Co₅LaP₃ (Cmcm), (113) surface plane by r2SCAN -> adsorption energy of H by r2SCAN -0.70 eV, adsorption energy of CH3 by r2SCAN -0.19 eV, adsorption energy of H less that of CH3 by r2SCAN -0.51 eV
Ir₂Co (Immm), (110) surface plane by r2SCAN -> adsorption energy of H by r2SCAN -0.587 eV
Ga₃Fe₅ (Cmmm), (221) surface plane by r2SCAN -> adsorption energy of H by r2SCAN -0.85 eV, adsorption energy of N by r2SCAN -0.28 eV, adsorption energy of H less that of N by r2SCAN -0.57 eV
Zr₈C₃N₄ (R3̄m), (011̄2) surface plane, slab: large by r2SCAN -> adsorption energy of H by r2SCAN -0.84 eV
Ga₃Ti₂Zr₃ (P6₃/mcm), (101̄0) surface plane, slab: large by r2SCAN -> adsorption energy of H by r2SCAN -1.351 eV
D022 Al₃Ta, (112) surface plane by r2SCAN -> adsorption energy of H by r2SCAN -0.67 eV, adsorption energy of OH by r2SCAN -1.34 eV, adsorption energy of H less that of OH by r2SCAN 0.67 eV
Ti₁₀O₁₃ (C2/m), (010) surface plane by r2SCAN -> adsorption energy of H by r2SCAN -0.23 eV
Fe3Ni8 (C2/m), (113) surface by r2SCAN -> adsorption energy of H by r2SCAN -0.65 eV, adsorption energy of S by r2SCAN -2.11 eV, adsorption energy of H less that of S by r2SCAN 1.46 eV
spinel Cr₂CuTe₄, (100) surface plane by r2SCAN -> adsorption energy of H by r2SCAN 0.00 eV, adsorption energy of Cl by r2SCAN -0.40 eV, adsorption energy of H less that of Cl by r2SCAN 0.40 eV
AlZn₂Ti₅ (P4/mmm), (001) surface plane, slab: large by r2SCAN -> adsorption energy of H by r2SCAN -1.066 eV
Ni₂MgCe₂ (P4/mbm), (001) surface plane by r2SCAN -> adsorption energy of H by r2SCAN -0.67 eV
Au₂Sc (I4/mmm), (110) surface plane by r2SCAN -> adsorption energy of H by r2SCAN -0.161 eV, adsorption energy of CO by r2SCAN -0.79 eV, adsorption energy of H less that of CO by r2SCAN 0.63 eV